DFT results

Hf1 N4 Nb1 Ti2 [P4mm, No. 99], carbon substituting for nitrogen (C_N) (next to 1 Hf, 4 Nb and 1 Ti), sublattice concentration 1/16 | HSE03 | near-Fermi-level density of states (DOS, window half-width ≈ 0.4 eV): 0.337 states/eV per atom
Al2 Cu2 Zn1 (100) [Pmmn, No. 59], 4.1 Å thick | PBEsol | work function: 4.5 eV
Ag2Cu7 [I4/mmm] | MACE-MPA-0 (machine-learned potential) | softest optical mode frequency at q = 0 (negative if unstable): 51.03 cm^-1
InGaN2 [Cm], Ge substituting for In (site 2 of 4), 1 in 8 | vdW-DF3-opt2 (remark: doubtful: it includes the strain energy of another functional's geometry) | substitution energy E_sub: 0.3 eV
Pb4AsI5 [C2/m] | TASK | harmonic average of the effective mass of holes over crystal directions: 0.290 m0
t-LaVO4, aluminum substituting for vanadium (Al_V), sublattice concentration 1/8 | DD-r²SCANH | net magnetic moment of the simulation cell (spin only): 2 μ_B | maximum atom-resolved spin moment: 0.437 μ_B
Ag2 Hg1 S2 Sn1 Te2 [Fmm2, No. 42], lead substituting for silver (Pb_Ag), sublattice concentration 1/8 | mBEEF (remark: doubtful: it includes the strain energy of another functional's geometry) | substitution energy E_sub: 0.4 eV
Co1 Ir3 [I4/mmm, No. 139] | mBEEF | total magnetic moment per atom: 0.6 μ_B/atom
Bi1 Mg1 Pd5 [P4/mmm, No. 123], neutral palladium vacancy (V_Pd) (10-fold site), 28 atoms/cell | PBEsol | near-Fermi-level density of states (DOS, window half-width ≈ 0.4 eV): 0.480 states/eV per atom
L12 CrPd3 [Pm-3m, No. 221] | PBEsol+DMFT | maximum long-time d-shell magnetic moment in the paramagnetic phase: 4.172 μ_B | largest instantaneous d-electron local moment: 4.286 μ_B
Sb2Se3, Te substituting for Se (site 1 of 2) in a sheet, 1 in 18 | LDA (remark: doubtful: the result may have an error that comes from the set-up or the analysis) | IP: 5.0 eV
Al2 Co1 Fe4 [R-3m, No. 166], neutral iron-on-cobalt antisite (Fe_Co), 28 atoms/cell | PBEsol+DMFT | maximum long-time d-shell magnetic moment in the paramagnetic phase: 1.826 μ_B | largest instantaneous d-electron local moment: 2.338 μ_B